AgAu$_2$Pd$_2$La (space group Imm2) / r²SCAN+SOC / density of states N(E) averaged over approximately E$_F$ ± 0.4 eV: 0.234 states/eV per atom
PtMn (space group P4/mmm) / rev-vdW-DF2+SOC (remark: doubtful: the run may have ended in a false, metastable or unconverged electronic or spin state) / density of states N(E) averaged over approximately E$_F$ ± 0.4 eV: 0.605 states/eV per atom / max. atomic spin moment m$_s$: 3.580 Bohr magnetons [measured: ordered moment 4.3 μB (for Mn, neutron diffraction)]
orthorhombic Ru2CuPtO8 (space group Immm, No. 71), ε_biax = -1.5% in the (100) plane / r²SCAN+SOC / density of states N(E) averaged over approximately E$_F$ ± 0.4 eV: 0.568 states/eV per atom / E$_{strain}$: 5.069 meV per atom / average in-plane stress (σ$_{xx}$ + σ$_{yy}$)/2 (tensile > 0): -5.242 GPa
γ′-Ni$_3$Ti / LDA / density of states N(E) averaged over approximately E$_F$ ± 0.4 eV: 0.905 states/eV per atom
Rh$_2$YCa (space group Cmmm) / r2SCAN / density of states N(E) averaged over approximately E$_F$ ± 0.4 eV: 0.390 states/eV per atom
HfMoGe (space group Pnma), +3% biaxial strain in the (100) plane / r2SCAN / density of states N(E) averaged over approximately E$_F$ ± 0.4 eV: 0.439 states/eV per atom / E$_{strain}$: 28.57 meV per atom / average in-plane stress (σ$_{xx}$ + σ$_{yy}$)/2 (tensile > 0): 8.604 GPa
Ru$_2$NbHf$_3$ (space group I-4m2) / r2SCAN / density of states N(E) averaged over approximately E$_F$ ± 0.4 eV: 0.648 states/eV per atom / G$_H$: 79.66 GPa / modulus of elasticity (Hill average): 206.8 GPa / maximum phonon frequency at Γ (simulation cell): 223.5 cm-1 / VRH Poisson's ratio: 0.298 / longitudinal sound velocity v$_l$ (polycrystalline): 4.656 km/s
ZrZnAl2 (space group P4/mmm) / LDA / density of states N(E) averaged over approximately E$_F$ ± 0.4 eV: 0.261 states/eV per atom
WSe$_3$ (tungsten triselenide) (space group Imma) / HISS / density of states N(E) averaged over approximately E$_F$ ± 0.4 eV: 0.444 states/eV per atom / maximum phonon frequency at Γ (simulation cell): 305.4 cm-1
Ti2CuPd5 (space group I4/mmm) / WC / density of states N(E) averaged over approximately E$_F$ ± 0.4 eV: 1.120 states/eV per atom / spin polarization around the Fermi energy: 28.62 % / max. atomic spin moment m$_s$: 0.371 Bohr magnetons
Y6CrIn2N3 (space group C2/m) / SOGGA / density of states N(E) averaged over approximately E$_F$ ± 0.4 eV: 0.606 states/eV per atom / spin polarization around the Fermi energy: 8.88 % / max. atomic spin moment m$_s$: 3.762 Bohr magnetons
RuTi (space group Cmmm) / BLYP / density of states N(E) averaged over approximately E$_F$ ± 0.4 eV: 0.890 states/eV per atom
Au$_5$Cr (space group Cmmm) / PBEsol / density of states N(E) averaged over approximately E$_F$ ± 0.4 eV: 0.415 states/eV per atom / G$_H$: 37.24 GPa / modulus of elasticity (Hill average): 103.9 GPa / max. atomic spin moment m$_s$: 3.661 Bohr magnetons / VRH Poisson's ratio: 0.395 / longitudinal sound velocity v$_l$ (polycrystalline): 3.520 km/s
Rh$_9$V$_2$Hf (space group P-3m1) / r2SCAN / density of states N(E) averaged over approximately E$_F$ ± 0.4 eV: 0.672 states/eV per atom / maximum phonon frequency at Γ (simulation cell): 267.1 cm-1 / ΔE$_{mix}$ vs. Pm-3m VRh$_3$ and Pm-3m HfRh$_3$: 8.368 meV per atom
Ba$_3$Te (space group C2/m) / r2SCAN / density of states N(E) averaged over approximately E$_F$ ± 0.4 eV: 1.245 states/eV per atom / maximum phonon frequency at Γ (simulation cell): 102.3 cm-1
AlTaCd$_2$B$_8$ (space group P6/mmm) / rev-vdW-DF2 / density of states N(E) averaged over approximately E$_F$ ± 0.4 eV: 0.203 states/eV per atom
SrCaN4 (space group C2) / TASK / density of states N(E) averaged over approximately E$_F$ ± 0.4 eV: 0.450 states/eV per atom
TiSnTe$_4$ (space group P2/m) / rVV10 / density of states N(E) averaged over approximately E$_F$ ± 0.4 eV: 0.681 states/eV per atom / maximum phonon frequency at Γ (simulation cell): 221.1 cm-1
PbO$_2$ (plumbic oxide) (space group I4$_1$/amd) / MS1 / density of states N(E) averaged over approximately E$_F$ ± 0.4 eV: 0.642 states/eV per atom
Sn$_3$Se$_4$Te$_2$ (space group C2/m) / optPBE-vdW / density of states N(E) averaged over approximately E$_F$ ± 0.4 eV: 0.370 states/eV per atom
V$_2$TiC$_2$ (space group C2/m) / rMS-RPBEl / density of states N(E) averaged over approximately E$_F$ ± 0.4 eV: 0.427 states/eV per atom
Hg$_3$MgSe$_4$ (space group Pm-3m) / MS2 / density of states N(E) averaged over approximately E$_F$ ± 0.4 eV: 0.347 states/eV per atom
BaSr3Ni4Si4 (space group I4mm), +2.25% biaxial strain in the (100) plane, other dimensions held / r2SCAN / density of states N(E) averaged over approximately E$_F$ ± 0.4 eV: 0.671 states/eV per atom / E$_{strain}$: 5.344 meV per atom / average in-plane stress (σ$_{xx}$ + σ$_{yy}$)/2 (tensile > 0): 1.491 GPa
Pb3TeSe8 (space group R-3m) / LDA / density of states N(E) averaged over approximately E$_F$ ± 0.4 eV: 0.614 states/eV per atom
Sn$_2$Al$_2$Se$_3$S (space group Fmm2) / PBEsol / density of states N(E) averaged over approximately E$_F$ ± 0.4 eV: 0.271 states/eV per atom / G$_H$: 17.49 GPa / modulus of elasticity (Hill average): 45.74 GPa / maximum phonon frequency at Γ (simulation cell): 436.3 cm-1 / ΔE$_{mix}$ vs. I4/mcm AlSnS$_2$ and I4/mcm AlSnSe$_2$: -0.641 meV per atom / VRH Poisson's ratio: 0.308
GaPdTe$_4$ (space group P-1) / LDA / density of states N(E) averaged over approximately E$_F$ ± 0.4 eV: 0.481 states/eV per atom
Pt8Co2ZnHg (space group I4/mmm) / HSE06 / density of states N(E) averaged over approximately E$_F$ ± 0.4 eV: 0.371 states/eV per atom / spin polarization around the Fermi energy: -5.38 % / max. atomic spin moment m$_s$: 2.464 Bohr magnetons
FeSc$_5$Po$_6$ (space group P-31m) / WC (remark: not the ground state) / density of states N(E) averaged over approximately E$_F$ ± 0.4 eV: 0.866 states/eV per atom / spin polarization around the Fermi energy: -21.94 % / max. atomic spin moment m$_s$: 2.718 Bohr magnetons
Pd$_8$B$_3$C (space group P422) / r2SCAN / density of states N(E) averaged over approximately E$_F$ ± 0.4 eV: 0.370 states/eV per atom
PtWNb$_2$ (space group Immm) / PBEsol / density of states N(E) averaged over approximately E$_F$ ± 0.4 eV: 1.003 states/eV per atom / maximum phonon frequency at Γ (simulation cell): 226.5 cm-1
Pd$_4$W (space group I4/m) / r²SCAN+rVV10 / density of states N(E) averaged over approximately E$_F$ ± 0.4 eV: 0.640 states/eV per atom
Cu$_2$BeGeSe$_4$ (space group I-42m) / PBEsol / density of states N(E) averaged over approximately E$_F$ ± 0.4 eV: 0.188 states/eV per atom / G$_H$: 32.34 GPa / modulus of elasticity (Hill average): 84.52 GPa / C11: 98.54 GPa / C12: 57.02 GPa / C13: 59.83 GPa